Simulation summary

hybrid DFT (HSE06) predicts that a Li interstitial (Liᵢ) in cubic yttrium sesquioxide [Ia3̄] (remark: this charge state isn't settled) has a d_min(Li–O), q = +1 of 1.84 Å and a d_min(Li–O), q = -1 of 1.81 Å.
DFT (r2SCAN) gives interstitial Li in α-Ga2O3 [R-3c] a d_min(Li–O), q = +1 of 1.99 Å.
DFT (r2SCAN) gives a substitutional Li impurity at the Zn site (LiZn) in wurtzite zinc monoxide a d_min(Li–O), q = 0 of 1.90 Å and an off-center distance of the Li dopant, charge state 0 of 0.20 Å.
DFT (r2SCAN) predicts that a Li interstitial (Liᵢ) in tetragonal zirconium(IV) oxide has a d_min(Li–O), q = 0 of 1.96 Å.
DFT (r2SCAN) predicts that Li on Hf's site in HfO2 [Pca21] has a d_min(Li–O), q = 0 of 1.89 Å, an off-center distance of the Li dopant, charge state 0 of 0.46 Å, a d_min(Li–O), q = -1 of 1.93 Å, an off-center distance of the Li dopant, charge state -1 of 0.34 Å, a d_min(Li–O), q = -3 of 2.00 Å and an off-center distance of the Li dopant, charge state -3 of 0.33 Å.
DD-RSH-CAM gives a substitutional Li impurity at the Al site (LiAl) in corundum (aluminum(III) oxide) a d_min(Li–O), q = +2 of 1.73 Å, an off-center distance of the Li dopant, charge state +2 of 0.45 Å, a d_min(Li–O), q = +1 of 1.90 Å, an off-center distance of the Li dopant, charge state +1 of 0.18 Å, a d_min(Li–O), q = 0 of 1.91 Å and an off-center distance of the Li dopant, charge state 0 of 0.18 Å.
DFT (r2SCAN) gives a Li interstitial (Liᵢ) in rutile titanium(IV) oxide [P4₂/mnm] a d_min(Li–O), q = 0 of 1.79 Å.